Task: estimate the HSE result for Al on Ge's site next to Al on Ge's site in α-quartz GeO2 in P3121 (charge -1, spin 1/2, about C1 symmetry, nucleus: O with 1 Ge at 1.71 Å and 1 Al at 1.73 Å, 2.73 Å from the atom with the most spin).
Answer: spin-up minus spin-down p occupation in the atom's PAW sphere 0.041 electrons

Task: estimate the PBEsol on HSE06 geometries result for Li on Zn's site next to Sn on Ga's site in InGaZnO4 in P2/m (Ga and Zn ordered in rows, charge +1, spin 1/2, about C1 symmetry, nucleus: O with 2 Ga at 1.97 to 1.98 Å and 1 Li at 2.14 Å, with the most spin).
Answer: ¹⁷O Fermi contact term -20.3 MHz, anisotropic ¹⁷O hyperfine coupling constant b (A∥ = a + 2b) -67.9 MHz, eQV_zz/h at the ¹⁷O nucleus -4.29 MHz and N↑ − N↓ in the atom's Voronoi cell 0.454 electrons